Computed values

r2SCAN gives Mn2Ni5Al (Fmmm) a plasma frequency of 2.55 eV, an rms Fermi velocity ⟨v_F²⟩^(1/2) of 1.88 ×10⁵ m/s, a resistivity–mean free path product (ρλ) of 18.1 ×10⁻¹⁶ Ω m², a minimum unscreened plasma frequency of 2.12 eV, a maximum Drude plasma frequency of 2.85 eV and a resistivity × MFP along the best axis of 15.1 ×10⁻¹⁶ Ω m².

r2SCAN gives Y3Rh3InSn2 (Amm2) a plasma frequency of 3.25 eV, an rms Fermi velocity ⟨v_F²⟩^(1/2) of 3.48 ×10⁵ m/s, a resistivity–mean free path product (ρλ) of 18.4 ×10⁻¹⁶ Ω m², a minimum unscreened plasma frequency of 2.88 eV, a maximum Drude plasma frequency of 3.86 eV and a resistivity × MFP along the best axis of 14.1 ×10⁻¹⁶ Ω m².

r2SCAN gives Ni3Ga4 (Ia-3d, #230) a plasma frequency of 3.30 eV, an rms Fermi velocity ⟨v_F²⟩^(1/2) of 3.89 ×10⁵ m/s and a resistivity–mean free path product (ρλ) of 20.6 ×10⁻¹⁶ Ω m².

r2SCAN predicts that La4Pd2Ag5 (P2/m) has a plasma frequency of 2.96 eV, an rms Fermi velocity ⟨v_F²⟩^(1/2) of 3.52 ×10⁵ m/s, a resistivity–mean free path product (ρλ) of 21.1 ×10⁻¹⁶ Ω m², a minimum unscreened plasma frequency of 2.66 eV, a maximum Drude plasma frequency of 3.17 eV and a resistivity × MFP along the best axis of 17.8 ×10⁻¹⁶ Ω m².

r2SCAN predicts that Y2Zr (C2/m) has a plasma frequency of 2.10 eV, an rms Fermi velocity ⟨v_F²⟩^(1/2) of 2.47 ×10⁵ m/s, a resistivity–mean free path product (ρλ) of 29.1 ×10⁻¹⁶ Ω m², a minimum unscreened plasma frequency of 1.12 eV, a maximum Drude plasma frequency of 3.00 eV and a resistivity × MFP along the best axis of 14.7 ×10⁻¹⁶ Ω m².

r2SCAN gives SrAu2Ga (R-3m, #166) a plasma frequency of 6.42 eV, an rms Fermi velocity ⟨v_F²⟩^(1/2) of 9.69 ×10⁵ m/s, a resistivity–mean free path product (ρλ) of 12.4 ×10⁻¹⁶ Ω m², a minimum unscreened plasma frequency of 2.81 eV, a maximum Drude plasma frequency of 7.60 eV and a resistivity × MFP along the best axis of 9.04 ×10⁻¹⁶ Ω m².

r2SCAN+rVV10 gives Y6Bi3SbTe2 (C2/m, #12) a plasma frequency of 3.75 eV, an rms Fermi velocity ⟨v_F²⟩^(1/2) of 7.32 ×10⁵ m/s, a resistivity–mean free path product (ρλ) of 26.1 ×10⁻¹⁶ Ω m², a minimum unscreened plasma frequency of 3.68 eV, a maximum Drude plasma frequency of 3.82 eV and a resistivity × MFP along the best axis of 25.2 ×10⁻¹⁶ Ω m².

r2SCAN predicts that BaCa2Ga2Al3 (P63/mmc, #194) has a plasma frequency of 2.78 eV, an rms Fermi velocity ⟨v_F²⟩^(1/2) of 4.78 ×10⁵ m/s, a resistivity–mean free path product (ρλ) of 32.3 ×10⁻¹⁶ Ω m², a minimum unscreened plasma frequency of 2.14 eV, a maximum Drude plasma frequency of 3.06 eV and a resistivity × MFP along the best axis of 29.1 ×10⁻¹⁶ Ω m².

r2SCAN predicts that Ce6PuMg2 (C2/m) has a plasma frequency of 1.49 eV, an rms Fermi velocity ⟨v_F²⟩^(1/2) of 1.42 ×10⁵ m/s, a resistivity–mean free path product (ρλ) of 36.9 ×10⁻¹⁶ Ω m², a minimum unscreened plasma frequency of 1.36 eV, a maximum Drude plasma frequency of 1.59 eV and a resistivity × MFP along the best axis of 30.6 ×10⁻¹⁶ Ω m².

r2SCAN predicts that La3Y2 (R-3m) has a plasma frequency of 3.03 eV, an rms Fermi velocity ⟨v_F²⟩^(1/2) of 3.47 ×10⁵ m/s, a resistivity–mean free path product (ρλ) of 20.0 ×10⁻¹⁶ Ω m², a minimum unscreened plasma frequency of 2.82 eV, a maximum Drude plasma frequency of 3.14 eV and a resistivity × MFP along the best axis of 18.3 ×10⁻¹⁶ Ω m².

r2SCAN predicts that La2PdAl (R3m) has a plasma frequency of 3.73 eV, an rms Fermi velocity ⟨v_F²⟩^(1/2) of 3.82 ×10⁵ m/s, a resistivity–mean free path product (ρλ) of 14.1 ×10⁻¹⁶ Ω m², a minimum unscreened plasma frequency of 3.36 eV, a maximum Drude plasma frequency of 4.38 eV and a resistivity × MFP along the best axis of 10.9 ×10⁻¹⁶ Ω m².

r2SCAN predicts that Y5HfP6 (C2/m, #12) has a plasma frequency of 3.41 eV, an rms Fermi velocity ⟨v_F²⟩^(1/2) of 7.67 ×10⁵ m/s, a resistivity–mean free path product (ρλ) of 33.1 ×10⁻¹⁶ Ω m², a minimum unscreened plasma frequency of 3.31 eV, a maximum Drude plasma frequency of 3.56 eV and a resistivity × MFP along the best axis of 30.2 ×10⁻¹⁶ Ω m².